compound & case & functional & remark & initial-state chemical shift of the In 1s binding energy from its mean in the defect-free film [eV] & initial-state In 1s core-level binding energy shift relative to the same atom in the defect-free structure [eV] \\
\hline
amorphous InGaZnO4 of low density (4.75 g/cm³) & In atom (bonded to 5 O; 3.51 Å from the defect) at interstitial H (charge -1; as a hydroxyl; nearest metals In at 2.6 Å, Zn at 2.7 Å, In at 2.7 Å, Ga at 3.0 Å and Ga at 3.1 Å) & DFT-r2SCAN & not checked against measurements; a learned potential made the glass; metals trap two of the electrons, and in HSE06 such forms are almost never as stable as charge +1; without the cell's charged background, about 0.2 eV higher per unit of positive charge; with the core hole its sign may differ & 0.06 & 0.07 \\